[GGA-PBEsol] ordered Ge₀.₂Si₀.₈(101) surface (I4₁/amd, No. 141), H-terminated 11.5 Å slab: calculated direct band gap = 0.849 eV
[HSE] ordered ZnSe₀.₅Te₀.₅(010) surface (Cm, No. 8), 10.4 Å thin film: mean nearest-neighbour (NN) spacing = 2.481 Å, slab thickness between the outermost nuclei = 8.933 Å, minimum interatomic distance = 2.393 Å
[HSE] MgY₂Al (P4/mmm, No. 123), substitutional gallium on the aluminum site, 1-in-8 replacement: substitution energy = -0.28 eV
[GGA-PBEsol] TiRu3P2 (Pmc21): formation energy per atom = -0.83 eV per atom
[GGA-PBEsol] InGaNSb (Pmn21), Si substituting for N, 1 in 8: near-Fermi-level density of states (DOS, window half-width ≈ 0.4 eV) = 0.135 states/eV per atom
[HSE] V6MnIn (Pm-3), neutral V-on-Mn antisite, 32-atom cell: near-Fermi-level density of states (DOS, window half-width ≈ 0.4 eV) = 0.746 states/eV per atom
[sX-LDA] Sr₂NbN₃(001) surface (C2/c, No. 15), 12.5 Å thin film: CBM depth below vacuum = 2.24 eV
[r²SCAN] Ni₂AgCuIn₈ (P422, No. 89): lattice parameter a = 6.629 Å, c = 5.359 Å
[SG4] YRh₂PtB (P2/m, No. 10): near-Fermi-level density of states (DOS, window half-width ≈ 0.4 eV) = 0.151 states/eV per atom
[r2SCAN+D3(BJ)] TaS₅ (P2₁/m, No. 11), atomically thin sheet, 2 monolayers: cleavage energy E_cl = 0.33 J/m^2
[r²SCAN] η-Nb₃Cr₃C: formation energy per atom = -0.13 eV per atom
[r²SCAN] Zn₄HfSnO₈ (P2/m, No. 10), substitutional fluorine on the oxygen site (next to 2 Sn and 2 Zn), 1-in-16 replacement: lattice parameter a = 5.227 Å, cell length b = 3.286 Å, c = 9.732 Å, doped-site bond distance d_avg, averaged over the 4 nearest neighbours = 2.259 Å, lattice volume change on a per-atom basis = 2.737 %
[GGA-PBEsol] Ta₂TiO₆(001) surface (P4₂/mnm, No. 136), 4.4 Å thin film: calculated energy band gap = 1.09 eV
[HSE] HfTa3WC5 (I4mm), (110) surface, 8.9 Å film: calculated energy band gap = 0.00 eV
[GGA-PBEsol] Sc₄Mo₄B₅C (P1, No. 1): formation energy per atom = -0.26 eV per atom
[r²SCAN] ordered In₀.₆₂₅Ga₀.₃₇₅P₀.₁₂₅As₀.₈₇₅ (Pmm2, No. 25), substitutional zinc on the gallium site (next to 3 As and 1 P), 1-in-6 replacement: substitution energy = 0.69 eV
[BEEF-vdW] SrSc₂FeO₆ (R-3, No. 148), substitutional cobalt on the iron site, 1-in-4 replacement (remark: doubtful: it includes the strain energy of another functional's geometry): substitution energy = 0.81 eV
[SG4] Y₃Sn₃Ge (Cmcm, No. 63): formation energy per atom = -0.80 eV per atom
[r²SCAN] NbRh(110) surface (Pmma, No. 51), 5.1 Å thin film: calculated energy band gap = 0.00 eV [measured: bulk NbRh (phase not stated): band gap = 0 eV (a metal, no gap)]
[WC] Cu₂MnSiS₄(100) surface (I-42m, No. 121), 7.9 Å thin film (remark: doubtful: it includes the strain energy of another functional's geometry): surface energy = 1.06 J/m^2
[HSE] Rh₆CuAl₅ (Cmmm, No. 65) (remark: doubtful: it includes the strain energy of another functional's geometry): formation energy per atom = -1.20 eV per atom
[GGA-PBEsol] Ti₃InAl₄N₈ (P3m1, No. 156): near-Fermi-level density of states (DOS, window half-width ≈ 0.4 eV) = 0.408 states/eV per atom, spin polarisation near the Fermi level = 22.22 %, largest single-site spin moment (m_max) = 0.582 μ_B, formation energy referenced to the P3m1 phases of TiAlN₂ and InAlN₂ = 38.62 meV/atom
[EAM (force field)] Ta₅Mo₄ (I4/mmm, No. 139): shear modulus (VRH average) = 85.49 GPa, Young's modulus (Voigt–Reuss–Hill average) = 227.0 GPa, elastic constant C11 = 313.7 GPa, elastic constant C12 = 172.7 GPa, elastic constant C13 = 173.2 GPa, elastic constant C33 = 307.3 GPa
[LDA] MoN2 (P-6m2), (11-20) surface, 14.4 Å film (remark: doubtful: it includes the strain energy of another functional's geometry): surface energy = 3.56 J/m^2